First-principles data

Task: estimate the DFT (LDA) result for CuAl [Pm-3m, no. 221] (remark: doubtful: it includes the strain energy of another functional's geometry).
Answer: E − E(Cmcm) 34.22 meV per atom